Crystal, Symmetry, Case, Method, Remark, Substitution energy [eV]
Y3Co7Si2, C2/m, "Al at the Si position (Al_Si), 1 out of 6", r2SCAN meta-GGA, -, 0.51
hexagonal lithium peroxide, P63/mmc, "Re at the Li position (Re_Li) (site 1 of 2), 1 out of 16", HSE06 hybrid DFT, doubtful: two programs disagree under PBEsol, -3.05
CaScNi2Al4, Amm2, "Cd at the Ca position (Cd_Ca), 1 out of 4", r2SCAN meta-GGA, -, 0.82
In8N3As5, I-4m2, "Te substituting for As (site 2 of 2), 1 in 10", PET-MAD-S 1.6 (machine-learned potential), -, -0.01
TiMo3Se6Te2, Imm2, "P at the Se position (P_Se) (next to 3 Mo), 1 out of 12", SevenNet-0 (machine-learned potential), doubtful: it includes the strain energy of another functional's geometry, 0.69
Sr2LaInTe4, P2/m, "Sb at the Te position (Sb_Te) (next to 2 In, 1 La and 3 Sr), 1 out of 16", r2SCAN meta-GGA, -, 1.69
Ca4BiTe2Br, I4/mmm, "As substituting for Bi, 1 in 5", DFT-LDA, doubtful: it includes the strain energy of another functional's geometry, -0.96
cubic hafnium(IV) nitride, I-43d, "Ir at the Hf position (Ir_Hf), 1 out of 12", HSE06 hybrid DFT, doubtful: it includes the strain energy of another functional's geometry, 7.54
Pt7Cu, Fm-3m, "Sn substituting for Cu, 1 in 4", r2SCAN+SOC, doubtful, -0.84
PtS, P42/mmc, "Na substituting for Pt, 1 in 16", HSE06 hybrid DFT, doubtful: it includes the strain energy of another functional's geometry, 0.99
HfCu4Al, F-43m, "Ni at the Cu position (Ni_Cu), 1 out of 16", DFT (PBEsol), -, -0.71
Pb3Sn2HgSe6, P-1, "Au substituting for Pb (site 2 of 2), 1 in 9", DFT (PBEsol), -, 1.47
TiTaCr4, F-43m, "Zr at the Ti position (Zr_Ti), 1 out of 4", DFT (PBEsol), -, 0.43
AuSb2S2, P-1, "Zn substituting for Au, 1 in 6", r2SCAN+rVV10, -, 0.29
Sc2Sb2S3Se3, R3m, "N substituting for S (site 1 of 3), 1 in 12", rev-vdW-DF2, doubtful, 2.44
In6As5Sb, P-1, "S at the As position (S_As) (site 2 of 3), 1 out of 10", DFT-LDA, doubtful: it includes the strain energy of another functional's geometry, -1.16
ScSbSe2Te, P1, "Br at the Te position (Br_Te) (next to 2 Sb and 1 Sc), 1 out of 6", PET-OMat-S+D3(BJ) (machine-learned potential), -, -0.48
Ba2BiTaO6, R-3, "Sb at the Bi position (Sb_Bi), 1 out of 4", MACE-MPA-0 (machine-learned potential), -, 0.09
Cu2ZnO4, I41/amd, "Ga at the Zn position (Ga_Zn), 1 out of 4", HSE06 hybrid DFT, not the ground state; doubtful: it includes the strain energy of another functional's geometry, -1.42
ordered Zr0.5Ti0.5Te2, P2/m, "Ga at the Ti position (Ga_Ti), 1 out of 4", r2SCAN meta-GGA, doubtful: it includes the strain energy of another functional's geometry, 2.52
In3Al2AsSb4, C2, "Si substituting for Sb (site 3 of 4), 1 in 12", HSE06 hybrid DFT, -, 1.58
Ba2Pt6GeAs, R-3m, "P substituting for As, 1 in 4", HSE06 hybrid DFT, -, -0.72
SbP5, Cm, "As at the P position (As_P) (site 2 of 5), 1 out of 30", r2SCAN+D3(BJ), -, 0.00
M'-type yttrium tantalate, -, "Ir at the Y position (Ir_Y), 1 out of 4", DFT-LDA, doubtful: it includes the strain energy of another functional's geometry, 9.83